Computed values

Y4TiSi2O9F6 in Cmcm by DFT (r2SCAN) -> shear modulus 61.7 GPa, Young's modulus 161 GPa, Poisson ratio 0.30, density 4.29 g/cm³, hydrostatic bulk modulus 137 GPa, universal anisotropy index 0.76